DFT results

silver substituted for silicon at the coincidence interface between silicon-terminated CoSi2(111) and tantalum-terminated WC-structured TaN(0001), Si replaced by a solute atom 2.6 Å from the interface, coverage one solute per 0.86 nm², 7 and 12 surface cells matched, relative rotation 10.9°, TaN strained -2.2% and -2.2%
functional: DFT-r2SCAN
remark: not checked against measurements; an idealized interface, with no sites tried inside the TaN
solute segregation energy, referenced to a substitutional site in bulk CoSi2 (negative values favour segregation): -0.50 eV

sulfur substituting for cobalt at the Σ5 (310)[001] symmetric tilt grain boundary in fluorite CoSi2, on an Co site in the boundary plane, one solute per 0.89 nm²
functional: DFT-r2SCAN
remark: not checked against measurements; a lower, rearranged form isn't counted
solute segregation energy, referenced to a substitutional site in bulk CoSi2 (negative values favour segregation): -0.38 eV